{"formula": "OH-terminated a-MoO3 (4.1 OH/nm²) as a model for molybdenum native oxide", "case": "H2 adsorbed on a full inhibitor layer of butanethiol (bound by BuSH + OH* → C4H9S* + H2O; 4.1 per nm²), 1.46 nm² supercell", "xc": "r2SCAN+rVV10", "remark": "one patch of a glass that a learned potential made", "change in the cell's dipole moment on adsorption (positive if its positive end points outward) [e Å]": -0.01, "zero-point correction to the adsorption energy [eV]": 0.05, "harmonic entropy of adsorption (250 °C, 1 bar) [J/(mol K)]": -72}
{"formula": "amorphous SiO2 with 4.1 OH per nm²", "case": "reaction O-H* + Ni(dmap)2 → O-Ni(dmap)* + Hdmap (Ni(dmap)2 = bis(1-dimethylamino-2-propoxo)nickel), 1.45 nm² cell, gas at 10 Pa", "xc": "transition-state theory on rev-vdW-DF2//r2SCAN+rVV10", "remark": "this method missed its lab check on sticking probabilities; a spin crossing wasn't calculated; a structure isn't fully relaxed; an unconfirmed saddle; its electronic state is in doubt; one patch of a glass that a learned potential made; the path was followed in a higher electronic state; the slab has a lower form; with estimated vibrations", "Arrhenius activation energy of the reaction from the adsorbed state (250 °C) [eV]": 0.57, "log10 of the rate constant of the reaction from the adsorbed state in s⁻¹ (250 °C)": 4.3, "log10 of the reverse rate constant in s⁻¹ (250 °C)": 11.7, "log10 of the reaction probability per collision (250 °C)": -0.1}
{"formula": "bare TiN(100) slab", "case": "reaction Ru(tmm)(CO)3 → Ru(tmm)(CO)2* + CO* (Ru(tmm)(CO)3 = tricarbonyl(trimethylenemethane)ruthenium) at a full inhibitor layer of imidazole (bound by imidazole → C3H3N2* + ½ H2; 3.9 per nm²), less one molecule per cell,, lateral cell area 1.78 nm², under 10 Pa of gas", "xc": "transition-state theory on r2SCAN+rVV10", "remark": "not checked against measurements; from a constrained structure, not a true saddle; the inhibitors move aside, over an unknown barrier; the top may be a constrained point on the way into the layer; with estimated vibrations", "Arrhenius activation energy of the reaction from the adsorbed state (250 °C) [eV]": 1.03, "log10 of the prefactor of the reaction from the adsorbed state in s⁻¹ (250 °C)": 13.1, "log10 of the rate constant of the reaction from the adsorbed state in s⁻¹ (250 °C)": 3.2, "log10 of the reverse rate constant in s⁻¹ (250 °C)": 3.1, "log10 of the forward rate per site in s⁻¹, ignoring the reverse reaction (250 °C)": 0.5}
{"formula": "W(110) (clean surface)", "case": "Hf(NO3)4 adsorbed on a full inhibitor layer of butanethiol (bound by BuSH → C4H9S* + ½ H2; 6.1 per nm²), less one molecule per cell,, 1.48 nm² supercell", "xc": "transition-state theory on rev-vdW-DF2//r2SCAN+rVV10", "remark": "not checked against measurements; the adsorbed precursor is ionized, so this holds only at about one per cell; the reference layer relaxed to a lower form; with estimated vibrations", "Arrhenius activation energy of molecular desorption (250 °C) [eV]": 0.88, "log10 of the rate constant of molecular desorption in s⁻¹ (150 °C)": 7.1, "log10 of the rate constant of molecular desorption in s⁻¹ (250 °C)": 9.1, "log10 of the rate constant of molecular desorption in s⁻¹ (350 °C)": 10.5}
{"formula": "amorphous TiO2 surface with an OH density of 4.1 nm⁻² and chemisorbed O-Ru(C6H6)(chd·H)* formed when Ru(C6H6)(chd) reacts at O-H* with H transferred to the chd ligand", "case": "reaction Ru(C6H6)(chd·H)* + H2 → RuH(C6H6)* + chd·H2, lateral cell area 1.46 nm², under 10 Pa of gas", "xc": "transition-state theory on rev-vdW-DF2//r2SCAN+rVV10", "remark": "not checked against measurements; a lower path may exist; one patch of a glass that a learned potential made", "Arrhenius activation energy of the reaction from the adsorbed state (250 °C) [eV]": 1.10, "log10 of the rate constant of the reaction from the adsorbed state in s⁻¹ (250 °C)": 2.4, "log10 of the reverse rate constant in s⁻¹ (250 °C)": 9.4, "log10 of the reaction probability per collision (250 °C)": -10.5}
{"formula": "hydroxylated monoclinic HfO2(-111), with 2.3 terminal OH and 2.3 bridging OH per nm²", "case": "reaction Ru(tmm)(CO)3 → RuC7H6O3* (in which the surface's O-H bond parts; Ru(tmm)(CO)3 = tricarbonyl(trimethylenemethane)ruthenium), 1.31 nm² cell, gas at 10 Pa", "xc": "transition-state theory on HSE06-D3(BJ)//r2SCAN+rVV10", "remark": "r2SCAN+rVV10 missed its lab check on sticking probabilities", "Arrhenius activation energy of the reaction from the adsorbed state (250 °C) [eV]": 0.72, "log10 of the rate constant of the reaction from the adsorbed state in s⁻¹ (250 °C)": 4.7, "log10 of the reverse rate constant in s⁻¹ (250 °C)": 5.6, "log10 of the forward rate per site in s⁻¹, ignoring the reverse reaction (250 °C)": -1.0}
{"formula": "theta-TaN(0001), NH-terminated, with NH filling all sites of the next N layer", "case": "reaction N-H* + Ru(EtCp)2 → N-Ru(EtCp)* + EtCpH (Ru(EtCp)2 = bis(ethylcyclopentadienyl)ruthenium), lateral cell area 0.89 nm², under 10 Pa of gas", "xc": "transition-state theory on r2SCAN+rVV10", "remark": "this method missed its lab check on sticking probabilities; a structure isn't fully relaxed; crowded by its periodic images; its electronic state is in doubt", "log10 of the net rate per site in s⁻¹, ignoring competing reactions (150 °C)": -28.2, "log10 of the net rate per site in s⁻¹, ignoring competing reactions (250 °C)": -22.8, "log10 of the net rate per site in s⁻¹, ignoring competing reactions (350 °C)": -19.1, "log10 of the net rate per site in s⁻¹, ignoring competing reactions (450 °C)": -16.4}
{"formula": "Ru(0001) (clean surface)", "case": "reaction [C4H9Si]H* + Ru(EtCp)2 → [C4H9Si]Ru(EtCp)* + EtCpH (Ru(EtCp)2 = bis(ethylcyclopentadienyl)ruthenium) at a full inhibitor layer of butylsilane (bound by SiH3(nBu) → SiC4H10* + H2; 6.3 per nm²), less one molecule per cell,, lateral cell area 1.57 nm², under 10 Pa of gas", "xc": "transition-state theory on r2SCAN+rVV10", "remark": "not checked against measurements; from a constrained structure, not a true saddle; the final products' energy is unknown; the reference layer relaxed to a lower form; with estimated vibrations", "log10 of the net rate per site in s⁻¹, ignoring competing reactions (150 °C)": -95.1, "log10 of the net rate per site in s⁻¹, ignoring competing reactions (250 °C)": -77.3, "log10 of the net rate per site in s⁻¹, ignoring competing reactions (350 °C)": -65.1}
{"formula": "bare Mo(110)", "case": "reaction MoO2Cl2 → MoO2Cl* + Cl* at a full inhibitor layer of 1,3-diisopropylimidazol-2-ylidene (bound by IiPr → C9H15N2* + ½ H2; 2.0 per nm²), less one molecule per cell,, 1.54 nm² cell", "xc": "rev-vdW-DF2//r2SCAN+rVV10", "remark": "not checked against measurements", "reaction energy (from the separated reactants to the adsorbed products) [eV]": -4.82}
{"formula": "disordered RuO2 layer on Ru(0001), with 3.8 OH per nm² (a model of ruthenium's native oxide), carrying the product of MoCl5 → MoCl4* + Cl*", "case": "reaction MoCl4* + H2 → MoHCl3* + HCl, lateral cell area 1.57 nm², under 10 Pa of gas", "xc": "transition-state theory on r2SCAN+rVV10", "remark": "not checked against measurements; one patch of a glass that a learned potential made; the precursor's own reaction is doubtful", "Arrhenius activation energy of desorption of the gaseous product (250 °C) [eV]": 0.75, "log10 of the prefactor of desorption of the gaseous product in s⁻¹ (250 °C)": 16.2, "log10 of the rate constant of desorption of the gaseous product in s⁻¹ (250 °C)": 8.9}
{"formula": "amorphous Al2O3 with 7.2 OH per nm²", "case": "H2 adsorbed on a full inhibitor layer of butanoic acid (bound by nPrCOOH + OH* → C4H7O2* + H2O; 4.5 per nm²), 1.11 nm² cell, gas at 10 Pa", "xc": "transition-state theory on rev-vdW-DF2//r2SCAN+rVV10", "remark": "r2SCAN+rVV10 missed its lab check on layers' densities and losses; one patch of a glass that a learned potential made; the reference surface relaxed to a lower form; the slab has a lower form", "log10 of the equilibrium fractional coverage by the intact molecule, ignoring reactions (250 °C)": -8.6}
{"formula": "W-terminated WC(0001), bare", "case": "reaction Ru(tmm)(CO)3 → C7H5O3Ru* + H* (by C-H scission; Ru(tmm)(CO)3 = tricarbonyl(trimethylenemethane)ruthenium), lateral cell area 0.88 nm², under 10 Pa of gas", "xc": "transition-state theory on rev-vdW-DF2//r2SCAN+rVV10", "remark": "this method missed its lab check on sticking probabilities; the adsorbed molecule has a nearly broken bond; with estimated vibrations", "Arrhenius activation energy of the reaction from the adsorbed state (250 °C) [eV]": 0.48, "log10 of the rate constant of the reaction from the adsorbed state in s⁻¹ (250 °C)": 9.1}